First-principles data

Pt2AuIn4 (R-3m) | r2SCAN | plasma energy ħω_p: 6.38 eV | vF,rms: 9.12 ×10⁵ m/s | ρ0λ product: 11.7 ×10⁻¹⁶ Ω m² | ħω_p,min: 5.52 eV | ωp,max: 6.77 eV | resistivity–mean free path product along the best axis: 10.9 ×10⁻¹⁶ Ω m²
Mn4CuGaC2 (P-6m2) | r2SCAN | plasma energy ħω_p: 1.73 eV | vF,rms: 2.41 ×10⁵ m/s | ρ0λ product: 42.4 ×10⁻¹⁶ Ω m² | ħω_p,min: 1.20 eV | ωp,max: 1.94 eV | resistivity–mean free path product along the best axis: 32.3 ×10⁻¹⁶ Ω m²